First-principles data

We ran transition-state theory on r2SCAN+rVV10 on the reaction O-[C3H9Si]* + ZrCl4 → O-ZrCl3* + [C3H9Si]Cl at a full inhibitor layer of (dimethylamino)trimethylsilane (bound by SiMe3(NMe2) + H* → SiC3H9* + C2H7N; 2.5 per nm²) on amorphous HfO2 with 6.7 OH/nm² (1.19 nm² cell, gas at 10 Pa) (remark: not checked against measurements; one patch of a glass that a learned potential made; with estimated vibrations) and found that its log10(ν / s⁻¹) of the reaction out of the adsorbed state at 250 °C is 13.6 and its base-10 logarithm of the unimolecular rate constant from the adsorbed state in s⁻¹ at 250 °C is 1.1.